Calculated properties

r2SCAN+rVV10 gives monoclinic LiTaOF<sub>4</sub> [C2/m] a formation energy of -3.38 eV per atom.
r²SCAN predicts that Cu3(OH)2F4 [P21/c] has a density of 4.71 g/cm³, an energy above competing phases of 15 meV/atom and a cohesive energy of 3.76 eV/atom.